cyclo[C(CH3)(SiH3)CHCHCHCH]* dissociating to (MeCp)* + SiH3* on the silicon-terminated HfSi(210) surface (axes b < c < a) / rev-vdW-DF2 / C-Si distance in the transition state (breaking bond): 2.80 Å / magnitude of the transition state's imaginary frequency (rigid slab): 121 cm-1 / net Bader charge on the adsorbate in the transition state: -0.81 e / zero-point correction to the forward barrier: -0.06 eV